Calculated properties

When W<sub>Ta</sub><sup>0</sup> (site 1 of 3) in Ta<sub>5</sub>W<sub>3</sub> (P4/mmm, tetragonal) (supercell size: 32 atoms, chemical potential limit: Ta-rich) is calculated with r2SCAN, the formation energy E<sub>f</sub> is 0.26 eV.
We ran PET-OMat-S (machine-learned potential) on V<sub>Ga</sub><sup>0</sup> in In<sub>3</sub>Ga<sub>4</sub>AlAs<sub>8</sub> (Amm2, orthorhombic) (relative to the pure elements, supercell of 32 atoms) and found that its formation energy E<sub>f</sub> is 2.94 eV.
We ran PBEsol on V<sub>Au</sub><sup>0</sup> (8-fold site) in Au<sub>4</sub>AgZn<sub>2</sub>Al (R-3m, rhombohedral) (relative to the pure elements, supercell of 32 atoms) and found that its formation energy E<sub>f</sub> is 0.69 eV.
When Cu<sub>Ta</sub><sup>0</sup> (next to 8 Al and 4 Cu) in Ta<sub>2</sub>CuAl<sub>5</sub> (P4/mmm, tetragonal) (relative to the pure elements, supercell of 32 atoms) is calculated with WC (remark: doubtful: it includes the strain energy of another functional's geometry), the formation energy E<sub>f</sub> is 0.39 eV.